Ag3Sn (space group P6_3/mmc)
functional: r2SCAN, Reuss's bound at 300 K
Reuss bulk modulus at 300 K by r2SCAN: 78.1 GPa

half-Heusler YPdSb
functional: r2SCAN, Reuss's bound at 300 K
Reuss bulk modulus at 300 K by r2SCAN: 91.8 GPa

KLaF4 (space group P4/mmm)
functional: r2SCAN, Reuss's bound at 300 K
Reuss bulk modulus at 300 K by r2SCAN: 50.7 GPa

CaAgSb (space group Pnma)
functional: r2SCAN, Reuss's bound at 300 K
Reuss bulk modulus at 300 K by r2SCAN: 51.9 GPa

InSn7 (space group P-43m)
functional: r2SCAN, Reuss's bound at 300 K
Reuss bulk modulus at 300 K by r2SCAN: 39.8 GPa